r2SCAN run on Mn3Pd in R-3m, (01-15) face finished: surface energy = 1.7 J m⁻²
r2SCAN run on Mn2O6Pt in P4_2/mnm, (110) face finished: surface energy = 1.3 J m⁻²